Computed values

Crystal; System; Theory; Remark; Result
clean Cu(111); "(cyclopentadienyl)tris(dimethylamido)hafnium adsorbed on a full inhibitor layer of acetylacetone (enol) (bound by Hacac → C5H7O2* + ½ H2; 2.7 per nm²), less one molecule per cell,, 1.48 nm² cell"; transition-state theory on optB88-vdW//r2SCAN+rVV10; "not checked against measurements; with estimated vibrations"; "activation energy for molecular desorption from the Arrhenius equation at 250 °C 1.19 eV; lg(k_des/s⁻¹), molecular desorption, T = 150 °C 4.9; lg(k_des/s⁻¹), molecular desorption, T = 250 °C 7.6; lg(k_des/s⁻¹), molecular desorption, T = 350 °C 9.4"
clean W(110); "bis(cyclopentadienyl)dimethylhafnium adsorbed on a full inhibitor layer of (dimethylamino)trimethylsilane (bound by SiMe3(NMe2) → SiC5H14N* + ½ H2; 2.0 per nm²), less one molecule per cell,, 1.48 nm² cell"; transition-state theory on optB88-vdW//r2SCAN+rVV10; "not checked against measurements; with estimated vibrations"; "activation energy for molecular desorption from the Arrhenius equation at 250 °C 1.70 eV; lg(k_des/s⁻¹), molecular desorption, T = 150 °C 0.0; lg(k_des/s⁻¹), molecular desorption, T = 250 °C 3.9; lg(k_des/s⁻¹), molecular desorption, T = 350 °C 6.5"
methylated a-SiO₂ representing SiOCH, with surface densities of 2.8 nm⁻² for Si-CH₃ and 1.4 nm⁻² for OH; bis(cyclopentadienyl)ruthenium adsorbed, 1.45 nm² cell; transition-state theory on optB88-vdW//r2SCAN+rVV10; "not checked against measurements; one patch of a glass that a learned potential made; the slab may have a lower form"; "activation energy for molecular desorption from the Arrhenius equation at 250 °C 0.77 eV; lg(k_des/s⁻¹), molecular desorption, T = 150 °C 7.3; lg(k_des/s⁻¹), molecular desorption, T = 250 °C 9.1; lg(k_des/s⁻¹), molecular desorption, T = 350 °C 10.3; lg(k_des/s⁻¹), molecular desorption, T = 450 °C 11.1"
amorphous Al₂O₃ with 7.2×10¹⁴ OH/cm²; butyltrihydroxysilane adsorbed, 1.11 nm² cell; transition-state theory on HSE06-D3(BJ)//r2SCAN+rVV10; "not checked against measurements; one patch of a glass that a learned potential made; the slab has a lower form"; "activation energy for molecular desorption from the Arrhenius equation at 250 °C 1.96 eV; lg(k_des/s⁻¹), molecular desorption, T = 150 °C -2.2; lg(k_des/s⁻¹), molecular desorption, T = 250 °C 2.3; lg(k_des/s⁻¹), molecular desorption, T = 350 °C 5.3; lg(k_des/s⁻¹), molecular desorption, T = 450 °C 7.5"
clean Mo(110); "bis(tert-butylimido)bis(dimethylamido)molybdenum adsorbed on a full inhibitor layer of (dimethylamino)trimethylsilane (bound by SiMe3(NMe2) → SiC5H14N* + ½ H2; 2.0 per nm²), 1.54 nm² cell"; transition-state theory on r2SCAN+rVV10; "not checked against measurements; the inhibitors move aside, over an unknown barrier; with estimated vibrations"; "activation energy for molecular desorption from the Arrhenius equation at 250 °C 1.18 eV; log10(A_des / s⁻¹) for molecular desorption at 250 °C 19.7; lg(k_des/s⁻¹), molecular desorption, T = 150 °C 5.6; lg(k_des/s⁻¹), molecular desorption, T = 250 °C 8.3; lg(k_des/s⁻¹), molecular desorption, T = 350 °C 10.1"
amorphous Si₃N₄ with surface densities of 4.3 NH₂ and 4.3 NH per nm²; "tricarbonyl(trimethylenemethane)ruthenium adsorbed on a full inhibitor layer of butanoic acid (bound by nPrCOOH + NH2* → C4H7O2* + NH3; 4.3 per nm²), less one molecule per cell,, 1.16 nm² cell"; transition-state theory on ωB97M-V//r2SCAN+rVV10; "not checked against measurements; one patch of a glass that a learned potential made; the slab has a lower form; with estimated vibrations"; "activation energy for molecular desorption from the Arrhenius equation at 250 °C 0.54 eV; lg(k_des/s⁻¹), molecular desorption, T = 150 °C 11.0; lg(k_des/s⁻¹), molecular desorption, T = 250 °C 12.3"
chlorinated monoclinic HfO2(-111), with 2.3 terminal Cl and 6.9 bridging Cl per nm²; bis(cyclopentadienyl)ruthenium adsorbed, 1.31 nm² cell; transition-state theory on HSE06-D3(BJ)//r2SCAN+rVV10; "not checked against measurements; includes the strain of a crowded layer"; "activation energy for molecular desorption from the Arrhenius equation at 250 °C 0.50 eV; lg(k_des/s⁻¹), molecular desorption, T = 150 °C 10.0; lg(k_des/s⁻¹), molecular desorption, T = 250 °C 11.2; lg(k_des/s⁻¹), molecular desorption, T = 350 °C 12.0; lg(k_des/s⁻¹), molecular desorption, T = 450 °C 12.5"
model native oxide of W: a-WO₃, 4.1 OH nm⁻²; Mo(CO)6 adsorbed, 1.46 nm² cell; transition-state theory on optB88-vdW//r2SCAN+rVV10; "not checked against measurements; one patch of a glass that a learned potential made"; "activation energy for molecular desorption from the Arrhenius equation at 250 °C 0.60 eV; lg(k_des/s⁻¹), molecular desorption, T = 150 °C 9.5; lg(k_des/s⁻¹), molecular desorption, T = 250 °C 10.9; lg(k_des/s⁻¹), molecular desorption, T = 350 °C 11.8; lg(k_des/s⁻¹), molecular desorption, T = 450 °C 12.5"
clean Ru(0001); "RuO4 adsorbed on a full inhibitor layer of hexafluoroacetylacetone (enol) (bound by Hhfac → C5HO2F6* + ½ H2; 2.5 per nm²), less one molecule per cell,, 1.57 nm² cell"; transition-state theory on rev-vdW-DF2//r2SCAN+rVV10; "not checked against measurements; with estimated vibrations"; "activation energy for molecular desorption from the Arrhenius equation at 250 °C 3.98 eV; lg(k_des/s⁻¹), molecular desorption, T = 150 °C -29.7; lg(k_des/s⁻¹), molecular desorption, T = 250 °C -20.6; lg(k_des/s⁻¹), molecular desorption, T = 350 °C -14.5"
bare (100) face of TiN; Hf(NO3)4 adsorbed, 1.16 nm² cell; transition-state theory on rev-vdW-DF2//r2SCAN+rVV10; "not checked against measurements; a lower, reacted state exists; the adsorbed molecule has a nearly broken bond"; "activation energy for molecular desorption from the Arrhenius equation at 250 °C 4.61 eV; lg(k_des/s⁻¹), molecular desorption, T = 150 °C -33.6; lg(k_des/s⁻¹), molecular desorption, T = 250 °C -23.0; lg(k_des/s⁻¹), molecular desorption, T = 350 °C -15.9; lg(k_des/s⁻¹), molecular desorption, T = 450 °C -10.8"
amorphous MoO3 with 4.1 OH per nm² (a model of molybdenum's native oxide); tetrakis(ethylmethylamido)hafnium adsorbed, 1.46 nm² cell; transition-state theory on HSE06-D3(BJ)//r2SCAN+rVV10; "not checked against measurements; an electron probably moves on adsorption; one patch of a glass that a learned potential made"; "activation energy for molecular desorption from the Arrhenius equation at 250 °C 1.98 eV; lg(k_des/s⁻¹), molecular desorption, T = 150 °C -4.7; lg(k_des/s⁻¹), molecular desorption, T = 250 °C -0.2; lg(k_des/s⁻¹), molecular desorption, T = 350 °C 2.8; lg(k_des/s⁻¹), molecular desorption, T = 450 °C 5.0"
amorphous TiO₂ with 4.1×10¹⁴ OH/cm²; "bis(ethylcyclopentadienyl)ruthenium adsorbed on a full inhibitor layer of trimethoxy(propyl)silane (bound by Si(nPr)(OMe)3 + H* → SiC5H13O2* + CH4O; 2.0 per nm²), less one molecule per cell,, 1.46 nm² cell"; transition-state theory on rev-vdW-DF2//r2SCAN+rVV10; "not checked against measurements; one patch of a glass that a learned potential made; with estimated vibrations"; "activation energy for molecular desorption from the Arrhenius equation at 250 °C 0.72 eV; lg(k_des/s⁻¹), molecular desorption, T = 150 °C 9.6; lg(k_des/s⁻¹), molecular desorption, T = 250 °C 11.3; lg(k_des/s⁻¹), molecular desorption, T = 350 °C 12.4"